AFQMC predicts that AgGa2AsS2 (space group I-4m2) has a cohesive energy (E_coh) of 3.495 eV/atom.
AFQMC gives Zn2SSe (space group C2) a cohesive energy (E_coh) of 3.026 eV/atom.